Q: What does r2SCAN+rVV10 give for Tl2HgSnI4 (C2/m)?
A: The energy separation ΔE to the next valence band is 0.94 eV.

Task: estimate the r2SCAN result for tin(II) oxide carbodiimide (Pccn).
Answer: energy separation ΔE to the next valence band 0.50 eV

Task: estimate the r2SCAN result for Ba2MoO5 (I4mm).
Answer: energy separation ΔE to the next valence band 0.29 eV

Q: What does r2SCAN give for FrCa(CO3)F (P-62m)?
A: The energy separation ΔE to the next valence band is 0.67 eV.

Task: estimate the r2SCAN result for Ca6N3Br2F (P-3m1).
Answer: energy separation ΔE to the next valence band 0.00 eV

Q: What does r2SCAN give for Ba2B4Se13 (P21/c)?
A: The energy separation ΔE to the next valence band is 0.00 eV.

Task: estimate the r2SCAN result for LaZrTa3O11 (C2).
Answer: energy separation ΔE to the next valence band 0.00 eV

Q: What does r2SCAN+rVV10 give for CsRbSnTeS2 (C2/m)?
A: The energy separation ΔE to the next valence band is 0.17 eV.

Task: estimate the r2SCAN result for Hg2GeS4 (I-4).
Answer: energy separation ΔE to the next valence band 0.00 eV

Task: estimate the r2SCAN+rVV10 result for AgAlGeSe4 (I-4).
Answer: energy separation ΔE to the next valence band 0.25 eV

Q: What does r2SCAN give for Ca4Mg4Fe3H22 (P-43m)?
A: The energy separation ΔE to the next valence band is 0.00 eV.

Q: What does r2SCAN give for uklonskovite (NaMg(SO4)F·2H2O)?
A: The energy separation ΔE to the next valence band is 0.07 eV.

Task: estimate the r2SCAN result for RbRhH4 (P-1).
Answer: energy separation ΔE to the next valence band 0.07 eV

Q: What does r2SCAN+rVV10 give for C6H4Br2O2S (Cc)?
A: The energy separation ΔE to the next valence band is 0.00 eV.

Task: estimate the r2SCAN result for Ag2SiP2 (I-42d).
Answer: energy separation ΔE to the next valence band 0.87 eV

Q: What does r2SCAN+rVV10 give for Tl2(C2H2O4)(C2O4) (P21/c)?
A: The energy separation ΔE to the next valence band is 0.00 eV.

Q: What does r2SCAN give for phosphorus oxynitride (Cc)?
A: The energy separation ΔE to the next valence band is 0.29 eV.

Q: What does r2SCAN+rVV10 give for C5H5Br3GaN (P21/c)?
A: The energy separation ΔE to the next valence band is 0.00 eV.

Task: estimate the r2SCAN result for Sc3BS6 (Cmc21).
Answer: energy separation ΔE to the next valence band 0.00 eV

Q: What does r2SCAN+rVV10 give for Fr4AtBr3 (Cmmm)?
A: The energy separation ΔE to the next valence band is 0.05 eV.

Task: estimate the r2SCAN+rVV10 result for CsMg4SbAs2 (P4/mmm).
Answer: energy separation ΔE to the next valence band 0.02 eV

Task: estimate the r2SCAN+rVV10 result for calcium arsenide (R-3c).
Answer: energy separation ΔE to the next valence band 0.02 eV

Q: What does r2SCAN give for CaSiP2 (C2/c)?
A: The energy separation ΔE to the next valence band is 0.00 eV.

Task: estimate the r2SCAN+rVV10 result for SmAsTe (Pnma).
Answer: energy separation ΔE to the next valence band 0.00 eV